Crystal  Case  Method  Remark  net charge of the molecule from Bader analysis [e]  Molecular bond length [Å]  max. glass-atom displacement [Å]  Strain energy E_strain of the host glass [eV]
low-density amorphous form of SiO₂  one N2 molecule, solute at rest in its lowest-energy site in one amorphous cell, centred 3.26 Å from the nearest atom of the solute-free host, minimum solute–host separation r(N–O) = 3.26 Å  r2SCAN+rVV10  the glass is a bond-switching model  0.00  1.112  0.01  0.00